- Ga3AlO6 (P-1): r²SCAN bulk modulus B 188 GPa
- AgCuHgSiTe₄ (I4̄): AMSET without the carriers' screening of phonons (r²SCAN's bands fitted to HSE06's, with spin-orbit coupling) Seebeck coefficient calculated with AMSET at 600 K and an electron concentration of 10¹⁹ cm⁻³ -121 uV/K, 1/τ_POP (electrons, pure crystal, 600 K) 36.9 per ps, ratio of POP to total scattering rate for electrons in the pristine crystal at T = 600 K 93 %